Calculated properties

| Compound | Case | Method | Si-N distance at the transition state (a bond that the reaction forms) [Å] | Si-H distance at the transition state (a bond that the reaction breaks) [Å] | Lower bound on the transition state's imaginary frequency [cm-1] |
|---|---|---|---|---|---|
| beta-Si3N4 (0001) surface, 6.0 NH2/nm² + 6.0 NH/nm² | reaction N-SiH2(NEt2)* + NH2 → N-SiH(NH2)(NEt2)* + H (ligand's substitution by a radical; following N-H* + SiH2(NEt2)2 → N-SiH2(NEt2)* + HNEt2; the grafted Si is bonded to one NH of the surface), 1.50 nm² surface cell | r2SCAN+rVV10 | 2.23 | 1.56 | 156 |